{"compound": "the reaction [CH3][N]1[SiH]2[N]([CH3])[C]12[CH3]* → [CH3][N]1[Si]2[N]([CH3])[C]12[CH3]* + H* on Ni/Si-terminated NiSi(010) (axes b < a < c)", "method": "harmonic transition-state theory on RPBE//rev-vdW-DF2", "remark": "a pose with a barely broken bond is lower; it probably has a faster way to split", "log10 of the forward rate constant in s⁻¹ (200 °C)": 13.0, "log10 of the forward rate constant in s⁻¹ (300 °C)": 13.1, "log10 of the forward rate constant in s⁻¹ (400 °C)": 13.1}
{"compound": "the aqueous cleavage of the Ge-Ge bond of GeH(GeH3)2-GeH3 (a cluster model of germanium) by HF2⁻ with NH4⁺", "system": "3 further explicit waters, etchant at 1 mol/L, its parts already together, direct path with no adduct", "method": "ωB97M-V/C-PCM//B3LYP-D4", "remark": "this method missed its lab check; the change with temperature is unreliable; rough, as its top isn't a saddle; ωB97M-V's barriers for Ge and SiGe are far above those from measured etch rates", "log10 of the Eyring rate per bond in s⁻¹ (80 °C, 1 mol/L of preassociated etchant)": -13.5}
{"compound": "Ga_Hf near the a-HfO2/a-In3GaZn2O8 interface", "system": "z = 0.7 Å into a-HfO2 (z = 0 at interface 2), bonding neighbors: 8 O", "method": "HISS", "remark": "one site in one model; the same calculation in HSE06 missed its lab check", "transition level above valence band of amorphous In3GaZn2O8 (0/-1) [eV]": 1.56}
{"compound": "amorphous In-Ga-Zn oxide (In:Ga:Zn = 1:1:2)", "system": "Ga atom (bonded to 4 O; 2.37 Å from the defect) at interstitial H (charge -1; as a hydroxyl; nearest metals Ga at 2.3 Å, Ga at 2.4 Å, In at 2.8 Å, In at 2.8 Å and Zn at 2.9 Å)", "method": "LAK on r2SCAN geometries", "remark": "such values missed their lab check; a learned potential made the glass; it may ionize in a larger cell; metals trap two of the electrons, and in HSE06 such forms are almost never as stable as charge +1; includes a lasting rearrangement of the glass; the sign means little, as η is near 1", "quadrupole coupling C_Q of ⁷¹Ga [MHz]": -11.4}
{"compound": "SiH2Cl2 adsorbed on 4H-SiC(000-1), with one H on each top C atom", "system": "coverage 1.02 per nm², intact", "method": "rev-vdW-DF2//r2SCAN+rVV10", "remark": "not checked against measurements", "adsorption energy (negative if bound) [eV]": -0.28}
{"compound": "ZrN", "space_group": "Fm-3m", "system": "Sc on Zr's site, rich limits set by the pure elements or spontaneous vacancies, ignoring other compounds", "method": "optB86b-vdW on r2SCAN geometries", "remark": "not checked against measurements", "solution energy (Zr-rich, Sc from bulk Sc) [eV]": -0.98, "solution energy (N-rich, Sc from bulk Sc) [eV]": -3.79}
{"compound": "Si(100)-(2×1) with one Si–OH and one Si–H on every dimer (same-side OH ordering along the row)", "system": "reaction O-H* + O-SiH2(NEt2)* → (O)2SiH2* + HNEt2 (later ligand exchange; following O-H* + SiH2(NEt2)2 → O-SiH2(NEt2)* + HNEt2; the grafted Si is bonded to one O of the surface), 1.18 nm² supercell", "method": "r2SCAN+rVV10", "zero-point correction to the activation barrier [eV]": 0.03}
{"compound": "amorphous In-Ga-Zn oxide (In:Ga:Zn = 1:2:1)", "system": "O atom (bonded to 1 Ga and 3 Zn at 1.92 to 2.01 Å), defect-free, quenched sample 5", "method": "LAK on r2SCAN geometries", "remark": "such values missed their lab check; a learned potential made the glass", "quadrupole coupling C_Q of ¹⁷O [MHz]": 2.24}
{"compound": "AlH(CH3)2 on NiAl(110) with mixed Al/Ni termination and a dmap precoverage of 2.4 per nm²", "system": "1.64 nm² cell, dmap: 1-dimethylamino-2-propoxide", "method": "rev-vdW-DF2", "remark": "this method missed its lab check on clean surfaces; the layer rearranges into a higher form than its reference, and a lower one may exist; an adsorbed state may be short-lived; the layer has a lower arrangement that the search missed", "adsorption energy (negative if bound) [eV]": -1.67}
{"compound": "zinc-blende InP", "space_group": "F-43m", "system": "P on In's site, charge +1, spin 1/2, about C3v symmetry, nucleus: In with 4 P at 2.56 Å, 6.46 Å from the atom with the most spin, mean of 3 alike", "method": "DD-PBE0 on HSE06 geometries", "remark": "its structure isn't quite that of the measured centre", "net spin on the atom (in its Voronoi cell) [electrons]": 0.006}
{"compound": "(101)-oriented alpha-cristobalite SiO2 with 4.9 Q3 Si-OH surface sites per nm²", "system": "band of the O-H stretch of OH bonded to Si (one mode per cell) at the reacting site after the step O-H* + RuCpEt(CO)2 → O-Ru(C5H5)(CO)2* + C2H6, cell area 1.6 nm²", "method": "rev-vdW-DF2", "remark": "not checked against measurements; the product may have lower forms", "infrared intensity (per cell, field normal to the surface) [km/mol]": 5.1}
{"compound": "bilayer of GaSe-type In2SSe (S-In-In-Se from the bottom) on InSe sliding from AbbA BaaB to AbbA CbbC stacking", "system": "stacking sequence read from the bottom up, capital letters denote anions, lattice-matched by strain", "method": "DFT-LDA", "remark": "not checked against measurements", "lattice constant [Å]": 3.913, "change in the electrostatic potential step (vacuum above minus below) [mV]": 14.6, "switchable 2D polarization (half the magnitude of the change in the vertical dipole per area) [pC/m]": 0.065, "sliding barrier (out of AbbA CbbC stacking) [meV per unit cell]": 25.14, "sliding barrier per area (out of AbbA CbbC stacking) [meV/Å²]": 1.896, "sliding barrier (out of AbbA BaaB stacking) [meV per unit cell]": 18.43}
{"compound": "Cl_O-doped rutile-type GeO2 (P42/mnm) at 3.12% O-site occupancy (2.2×10^21 cm^-3)", "system": "non-SOC calculation, ordered array of neutral impurities, host at its undoped r2SCAN lattice constants", "method": "TASK on r2SCAN geometries", "remark": "not checked against measurements", "shift of the valence band edge on doping (aligned at the host's cores) [eV]": -0.017, "spectral weight kept by the valence band edge [%]": 95, "share of the valence band edge on Cl [%]": 3.8, "shift of the conduction band edge on doping (aligned at the host's cores) [eV]": -0.078, "spectral weight kept by the conduction band edge [%]": 97, "share of the conduction band edge on Cl [%]": 2.0}
{"compound": "Si2Cl6 adsorbed on Si-terminated PtSi(011) (axes b < a < c) precovered with 3.8 PF3 per nm²", "system": "surface cell area 1.58 nm²", "method": "RPBE//rev-vdW-DF2", "remark": "the same calculation in rev-vdW-DF2 missed its lab check on clean surfaces; the layer has a lower arrangement that the search missed", "adsorption energy (negative if bound) [eV]": 0.36, "change in adsorption energy from the clean surface (positive if weaker) [eV]": 0.01}
{"compound": "As at the Ga site near the cation-terminated In0.5Ga0.5As(001) interface with Al2O3 on top", "system": "d = 0.6 Å into In0.5Ga0.5As, measured from interface 1 (Al2O3 on the upper, cation-terminated (001) face of In0.5Ga0.5As)", "method": "HISS", "remark": "one site in one model; the same calculation in HSE06 missed its lab check", "transition level above valence band of In0.5Ga0.5As (+2/0) [eV]": 0.58}
{"compound": "elementary step Ni(CH2CHCH2)2* → Ni(CH2CHCH2)(CH2CHCH)* + H* on the H-precovered (7.8 per nm²) Si-terminated NiSi2(111) surface", "system": "surface cell area 1.15 nm²", "method": "harmonic transition-state theory on optB88-vdW//rev-vdW-DF2", "remark": "the same calculation in rev-vdW-DF2 missed its lab check on clean surfaces' barriers; the layer rearranges into a higher form than its reference, and a lower one may exist; the barrier may be too high, as the path starts above the reactants' lowest state; may be too fast, as any rise to the separated fragments isn't counted", "log10 of the forward rate constant in s⁻¹ (200 °C)": -5.6, "log10 of the forward rate constant in s⁻¹ (300 °C)": -2.3, "log10 of the forward rate constant in s⁻¹ (400 °C)": -0.1}
{"compound": "zinc-blende boron phosphide", "space_group": "F-43m, No. 216", "system": "As_i center, charge state +1", "method": "r²SCAN", "distance from As to B (the nearest B) [Å]": 1.94, "stretching force constant between As and B (the nearest B) [eV/Å²]": 14.7, "distance from As to P (the nearest P) [Å]": 2.09, "stretching force constant between As and P (the nearest P) [eV/Å²]": 20.9, "distance from As to B (the 2nd to 3rd nearest B) [Å]": 2.24, "stretching force constant between As and B (the 2nd to 3rd nearest B) [eV/Å²]": 3.6}
{"compound": "Si–Si bond breaking by F⁻ attack on Si(SiH3)(OH)2-SiH3 in water (cluster model for Si)", "system": "with 1 more explicit water and 1 M etchant, adduct-forming associative path", "method": "ωB97M-V/SMD//B3LYP-D4", "remark": "this method missed its lab check; with so few waters the separated reactants lie too high, so the etchant seems too reactive", "Gibbs energy of the product complex relative to the separated reactants (25 °C) [kJ/mol]": -118.7}
{"compound": "ZnO (zinc oxide)", "system": "Os_Zn center, charge +1, spin 3/2, about Cs symmetry, nucleus: Os with 5 O at 1.96 to 2.25 Å, part of the defect and with the most spin", "method": "PBEsol on HSE06 geometries", "remark": "the ground state is unsure", "net spin on the atom (in its Voronoi cell) [electrons]": 1.961}
{"compound": "bare AlN(10-10)", "system": "band of the torsion of CH3 bonded to N (mixed with the motion of the slab's own bonds; 5 modes per cell) at the reacting site after the step Hf(NMe2)4 → Hf(NMe2)3* + NMe2*, 0.9 nm² cell", "method": "HSE06-D3(BJ)", "remark": "the product may have lower forms; less sure, as it couples to atoms that were held", "harmonic wavenumber (intensity-weighted mean) [cm-1]": 326}
{"compound": "cubic ordered In0.25Al0.75P", "space_group": "P-43m, No. 215", "system": "Br_P center, ordered alloy", "method": "r2SCAN with HSE06 band edges", "remark": "such peaks were too low in GaN", "emission peak if radiative (hole capture at charge 0) [eV]": 0.72}
{"compound": "bixbyite In2O3", "space_group": "Ia-3", "system": "Zr on In's site next to interstitial F, charge +1, spin 1/2, on the In site with 6 O at a mean 2.19 Å, about C1 symmetry, nucleus: In with 6 O at 2.11 to 2.24 Å, 4.62 Å from the atom with the most spin", "method": "HSE", "remark": "a lower, rearranged state exists", "quadrupole coupling eQVzz/h of ¹¹⁵In [MHz]": 106, "field-gradient asymmetry η": 0.83, "net spin on the atom (in its Voronoi cell) [electrons]": 0.000, "net s spin on the atom (in its PAW sphere) [electrons]": -0.001, "net d spin on the atom (in its PAW sphere) [electrons]": 0.001}
{"compound": "reaction Si3H8* → SiH3SiHSiH3* + H* on Ru/Si-terminated CsCl-type RuSi(110) with 3.1 PF3 per nm² preadsorbed", "system": "surface cell area 0.97 nm²", "method": "r2SCAN+rVV10//rev-vdW-DF2", "remark": "the same calculation in rev-vdW-DF2 missed its lab check on clean surfaces' barriers; an adsorbate has partly split; it may split as it lands", "activation barrier from the adsorbed reactant [eV]": 0.68}
{"compound": "hydroxylated anatase TiO2(001) surface with a terminal OH density of 4.7 nm⁻²", "system": "reaction O-H* + O-Ti(OH)3* → (O)2Ti(OH)2* + H2O (condensation; following O-H* + TiCl4 → O-TiCl3* + HCl and then O-TiCl3* + H2O → O-TiCl2(OH)* + HCl and then O-TiCl2(OH)* + H2O → O-TiCl(OH)2* + HCl and then O-TiCl(OH)2* + H2O → O-Ti(OH)3* + HCl; the grafted Ti is bonded to two O of the surface), 1.28 nm² surface cell", "method": "RPBE//r2SCAN+rVV10", "remark": "not checked against measurements", "reaction energy (to the separated products) [eV]": 1.45, "reaction energy (to the separated products, at the best site found) [eV]": -0.34, "reaction energy (to the adsorbed products, before desorption) [eV]": 0.40, "desorption energy of the gaseous product [eV]": 1.05}